Simulation summary

Calculations on bis(cyclopentadienyl)cobalt adsorbed on disordered RuO2 layer on Ru(0001), with 3.8 OH per nm² (a model of ruthenium's native oxide) (1.57 nm² cell, gas at 10 Pa) with transition-state theory on optB88-vdW//r2SCAN+rVV10 (remark: not checked against measurements; crowded by its periodic images; its electronic state is in doubt; one patch of a glass that a learned potential made; the adsorbed molecule is an ion) yield a base-10 logarithm of the equilibrium fractional coverage of the intact adsorbate at 250 °C, without reactions of 0.0.